DFT results

Formula	Symmetry	Case	Method	Remark	Result	measured
InGa$_{3}$Se$_{2}$S$_{2}$	P$\bar{3}$m1	Al-for-Ga substitution (next to 1 Ga and 3 Se), on 1 of 18 sublattice sites	SevenNet-0+D3(BJ) (machine-learned potential)	-	substitution energy -0.2 eV	-
HfVO4	P2/c	-	HSE06	-	largest spin moment on one atom 0.831 μB	-
ordered Ta$_{0.5}$Nb$_{1.5}$C	Pmn2$_{1}$	(100) surface plane, slab thickness = 4.6 Å	HSE06	-	density of states within about 0.2 eV of the Fermi level 0.293 states/eV per atom	-
Zr$_{2}$Ti$_{3}$Ge$_{4}$	P2$_{1}$/c	-	PBEsol	-	volume 17 Å³ per atom	-
PtBr$_{2}$I$_{2}$	P$\bar{1}$	neutral I vacancy (site 1 of 2), supercell size: 30 atoms, reference: pure elements	rVV10	-	formation energy 2.0 eV	-
Fe2Ge	P-62m	Cr substituting for Fe (12-fold site), 1 in 18	r²SCAN	doubtful: the cells may differ in a second way, such as a distortion that only some of them made, so their differences needn't come from the stated change	density of states within about 0.4 eV of the Fermi level 0.552 states/eV per atom; spin polarisation near the Fermi level -55.51 %; net spin moment of the cell 41.69 μB; largest spin moment on one atom 2.721 μB	-
hcp elemental rhodium	P6$_{3}$/mmc	neutral lattice vacancy, supercell size: 36 atoms, reference: pure elements	PBEsol	-	formation energy 1.7 eV	Rh (Fm-3m): vacancy formation energy 1.71 eV
MgCdZn4O6	P3	neutral Cd-on-Zn antisite (site 2 of 2), 36-atom cell, from the pure elements	SevenNet-l3i5 (machine-learned potential)	-	formation energy 1.3 eV	-